Calculated properties

Crystal  Symmetry  System  Functional  Remark  Specific surface energy [J/m²]
Sc₃SnB(110)  Pm-3m, No. 221  -  DFT (PBEsol)  -  1.7
RuS2  Pnnm  (010) surface  DFT (r2SCAN)  -  1.3
HfTaB₄(10-13)  P6/mmm, No. 191  -  DFT (r2SCAN)  -  2.7
TlNbI3Br2Cl  P1  (01-1) surface  r2SCAN+rVV10  -  0.2
LiZr₃TaN₆(131)  C2, No. 5  -  DFT (PBEsol)  -  1.3
ErIrBe₄(111)  F-43m, No. 216  -  DFT (r2SCAN)  may be polar  1.9
NaMgBr3  Pnma  (010) surface, another cut  DFT (r2SCAN)  -  0.3
BaRu3O6  Cmcm  (001) surface  DFT (r2SCAN)  may be polar  1.1
Li₃NiIr₅Zn(100)  Cm, No. 8  treated as non-magnetic  DFT (PBEsol)  -  1.7
Zr5Ti3Tc  R3  (11-23) surface  DFT (r2SCAN)  -  1.8
In₂ZrSe₃(100)  P2₁/m, No. 11  -  r2SCAN+rVV10  -  0.2
Ti₅NbTe₂(110)  P-4m2, No. 115  -  r2SCAN+rVV10  -  1.5
WAs₂Te₂(10-17)  R3m, No. 160  -  r2SCAN+rVV10  may be polar  0.8
chalcopyrite CuAlTe₂(102)  -  -  DFT (r2SCAN)  -  0.5
NaAlSi8(CN2)6N8  P2  (10-1) surface  DFT (r2SCAN)  may be polar  1.4
ordered SnTe₀.₈Se₀.₂(100)  I4/m, No. 87  -  r2SCAN+rVV10  -  0.4
K₂TlP₇(110)  Cc, No. 9  -  r2SCAN+rVV10  may be polar  0.3
InSnO₂(112)  I4mm, No. 107  -  DFT (r2SCAN)  -  0.1
WFe2Zn  Fm-3m  (331) surface  DFT (r2SCAN)  -  2.6
KTlZnSiTe₄(100)  I222, No. 23  -  DFT (r2SCAN)  -  0.2
ordered Mg₀.₅Cd₀.₅Ag₃(111)  Fm-3m, No. 225  -  DFT (r2SCAN)  -  0.9
Ti5Si4  Pnma  (021) surface  DFT (r2SCAN)  -  2.1
(B2P3H12)(BF4)  P1  (101) surface  r2SCAN+rVV10  -  0.1
GeO₂(21-30)  P-62c, No. 190  -  DFT (r2SCAN)  perhaps lowered by a distortion  1.1